cubic gallium monophosphide (GaP) (F-43m), B substituting for Ga at the (110) antiphase boundary, laterally displaced from the ideal structure, net charge 0 e (e > 0) / r²SCAN (VASP) / shortest B-P distance (on the site nearest the fault plane): 2.040 Å / displacement of B off its site (on the site nearest the fault plane): 0.10 Å / Bader charge of B (far from the fault): 0.5 e / shortest B-P distance (far from the fault): 2.058 Å / displacement of B off its site (far from the fault): 0.01 Å / relaxation volume (far from the fault): -20.7 Å³